## non-resonant production of the fragment ion pair Al⁺ + NH2⁻ by electron impact on gaseous Al(NH2)
ωB97M-V//ωB97X-D3(BJ) results
remark: not checked against measurements
0 K thermochemical threshold energy: 9.42 eV

## (La, Gd)-codoped Pbcn HfO2 with 3.12% La and 3.12% Gd on the cation sublattice and 1.56% compensating vacancies on the O sublattice, stress-free, Hf30LaGdO63 SQS supercell, one configuration
HSE06 on r2SCAN+rVV10 geometries results
remark: not checked against measurements; 4f levels left out
calculated E_gap (counting any defect levels): 5.04 eV

## additional B atom in a-MoN, avg. over cells, w/o tunneling
r2SCAN + harmonic transition-state theory results
remark: not checked against measurements; the chain of hops may not join up in DFT; for H in metallic glasses such barriers are mostly above the measured ones; a learned potential made the glass; may be off by several orders of magnitude
log₁₀ D (D in m²/s) at 25 °C: -52.2
log₁₀ D (D in m²/s) at 100 °C: -43.0
log₁₀ D (D in m²/s) at 400 °C: -26.8

## a-InGaZnO4 obtained at a quenching rate of 3 K ps⁻¹, O atom (neighbours Zn at 2.00 Å (which has 4 O), In at 2.02 Å (5 O), In at 2.11 Å (6 O); 2.62 Å from the defect) at an O vacancy holding two H (charge 0; as two H on metals; the missing O was bonded to 2 In and 1 Ga; nearest metals Ga at 1.9 Å, In at 2.0 Å, In at 2.5 Å, Zn at 3.1 Å and Ga at 3.4 Å)
LAK on r2SCAN geometries results
remark: such values missed their lab check; a learned potential made the glass
¹⁷O NMR quadrupolar coupling parameter C_Q: 5.47 MHz
quadrupole asymmetry parameter η: 0.53